DFT results

| Formula | Symmetry | Case | Theory | Result |
|---|---|---|---|---|
| SrTl2 | #194 | - | r²SCAN | logarithmic average phonon frequency ω_log in r2SCAN 6.6 meV; λ⟨ω²⟩ (r2SCAN) 17 meV² |
| NaSbN2 | I-42d | no spin | r²SCAN | cell volume per atom 15.4 A^3/atom |
| Br3CdIn | #221 | - | r²SCAN | cell volume per atom 32.6 A^3/atom |
| Ba2BiIn13Te2 | #63 | - | r²SCAN | cell volume per atom 31.1 A^3/atom |